elpasolite Cs$_2$NaPuCl$_6$ / r2SCAN+rVV10 / cohesive energy 3.85 eV/atom / volumetric mass density 3.96 g/cc